DFT results

Calculations on the solute Si on the (111) surface of Cu (copper) (space group Fm-3m, #225) (vicinal (332) face without reconstruction, 11.7 Å terraces separated by close-packed B ledges (triangular microfacets), one Si solute per 7.6 Å of ledge, replacing an outermost-layer Cu atom at the centre of the terrace) with GGA-PBEsol (remark: converged only to about 0.04 eV) yield a change in work function (Φ − Φ_clean) of 0.01 eV.